PtCuAl4 [P4/mmm] | DFT (r2SCAN) | electronic DOS in a window of about ±0.2 eV centered on the Fermi energy: 0.327 states/eV per atom
Mg [Fm-3m], (311) surface, 8.1 Å film | WC | electronic DOS in a window of about ±0.2 eV centered on the Fermi energy: 0.477 states/eV per atom